Calculated properties

formula & theory & remark & nearest Ta neighbor distance in the transition-state geometry of the most favorable hop [Å] & height above the topmost atom of the clean surface at the saddle point of the lowest-barrier hop [Å] & Bader charge at the saddle point of the lowest-barrier hop [e] & absolute Hirshfeld spin moment of the adatom at the saddle point of the easiest hop [Bohr magnetons] \\
\hline
a single Mo adatom on Ta(110) with Sn in a quarter of its top layer & r2SCAN+rVV10 & the added element's arrangement is assumed & 2.43 & 1.71 & -0.08 & 3.01 \\
single copper adatom on the clean tantalum-terminated (0001) surface of θ-TaN & rev-vdW-DF2 & - & 2.52 & 2.01 & -0.35 & 0.00 \\